{"compound": "BaCoS2O8", "space_group": "R-3, No. 148", "method": "PBEsol+DMFT", "theoretical bandgap [eV]": 5.3}
{"compound": "Au5Sn", "space_group": "R32, No. 155", "system": "+1.5% biaxial strain parallel to (0001)", "experiment": "unstrained Au5Sn (R32): band gap = 0 eV (a metal, no gap)", "method": "r²SCAN", "theoretical bandgap [eV]": 0.0}
{"compound": "HfSnPt2S8", "space_group": "C2/m, No. 12", "system": "ordered C2/m structure with 33% unlike-atom pairs", "method": "GGA-PBEsol", "theoretical bandgap [eV]": 0.7}
{"compound": "Fe6In2SnSb", "space_group": "P-6m2, No. 187", "method": "r²SCAN", "theoretical bandgap [eV]": 0.0}
{"compound": "Mn2AlSi", "space_group": "I4/mmm", "system": "spins alternating (001) planes", "method": "GGA-PBEsol", "theoretical bandgap [eV]": 0.0}
{"compound": "C12H12N2Te2", "space_group": "P-1, No. 2", "system": "[001] axis strained uniaxially by -1.2%", "method": "LDA", "theoretical bandgap [eV]": 1.2}
{"compound": "Sc3Sn", "space_group": "Pm-3m, No. 221", "method": "GW (G0W0 from PBEsol)", "theoretical bandgap [eV]": 0.0}
{"compound": "VTe2", "space_group": "P63mc, No. 186", "method": "vdW-DF2", "theoretical bandgap [eV]": 0.0}
{"compound": "KRb5Au2Br4", "space_group": "C2/m, No. 12", "method": "GGA-PBEsol", "theoretical bandgap [eV]": 3.3}
{"compound": "Sc4TiCd5", "space_group": "P4/mmm, No. 123", "method": "HSE", "theoretical bandgap [eV]": 0.0}
{"compound": "Ag4Mg5Tl", "space_group": "P4/mmm, No. 123", "system": "+3% biaxial strain parallel to (001)", "method": "r²SCAN", "theoretical bandgap [eV]": 0.0}
{"compound": "CoPdNi", "space_group": "Imm2, No. 44", "method": "SOGGA", "theoretical bandgap [eV]": 0.0}
{"compound": "Pb3SeTe2", "space_group": "Cmmm, No. 65", "system": "8 GPa", "method": "r²SCAN", "theoretical bandgap [eV]": 0.0}
{"compound": "Hf2C", "space_group": "P-3m1, No. 164", "method": "TPSS", "theoretical bandgap [eV]": 0.0}
{"compound": "Zr2IrNiGe4", "space_group": "Pm, No. 6", "method": "GGA-PBEsol", "theoretical bandgap [eV]": 0.0}
{"compound": "LiVC2O6", "space_group": "R-3", "method": "HSE", "theoretical bandgap [eV]": 3.1}
{"compound": "W2FeB2", "space_group": "P4/mbm, No. 127", "method": "TPSS", "theoretical bandgap [eV]": 0.0}
{"compound": "Sc3SnC2", "space_group": "P63/mmc, No. 194", "method": "LDA", "theoretical bandgap [eV]": 0.0}
{"compound": "Na4Al4As3P", "space_group": "P1", "method": "EV93", "theoretical bandgap [eV]": 0.6}
{"compound": "TiCr2NbO8", "space_group": "C222, No. 21", "method": "HSEsol", "theoretical bandgap [eV]": 0.0}
{"compound": "CrP", "space_group": "I41md, No. 109", "method": "HSE", "theoretical bandgap [eV]": 0.0}
{"compound": "VPt3", "space_group": "P63/mmc", "system": "no spin", "method": "WC", "theoretical bandgap [eV]": 0.0}
{"compound": "Sb3Te4", "space_group": "R-3m", "system": "at 1.5 GPa", "method": "rev-vdW-DF2", "theoretical bandgap [eV]": 0.0}
{"compound": "VS", "space_group": "P63mc, No. 186", "system": "UUDD spin arrangement", "method": "r²SCAN", "theoretical bandgap [eV]": 0.0}
{"compound": "rhombohedral perovskite LaCuO3", "system": "[0001] axis strained uniaxially by -3%", "method": "GGA-PBEsol", "theoretical bandgap [eV]": 0.0}
{"compound": "ScHf2As", "space_group": "Cmcm, No. 63", "method": "r²SCAN+D3(BJ)", "theoretical bandgap [eV]": 0.0}
{"compound": "Cu2SiSe4", "space_group": "I-42m", "system": "+0.8% biaxial strain in the (110) plane", "method": "r²SCAN", "theoretical bandgap [eV]": 0.0}
{"compound": "Os9O10", "space_group": "P-1, No. 2", "method": "HSE", "theoretical bandgap [eV]": 0.0}
{"compound": "Mn4CuAl5", "space_group": "P4/mmm, No. 123", "method": "LDA", "theoretical bandgap [eV]": 0.0}
{"compound": "Ti2ZrMoS8", "space_group": "P2/m", "method": "HSEsol", "theoretical bandgap [eV]": 0.0}
{"compound": "montroydite (HgO)", "space_group": "Pnma", "experiment": "band gap = 1.9 eV (montroydite)", "method": "ωB97X", "theoretical bandgap [eV]": 7.3}
{"compound": "Pb2Hg2S3Te", "space_group": "Pmmm", "method": "LDA", "theoretical bandgap [eV]": 0.0}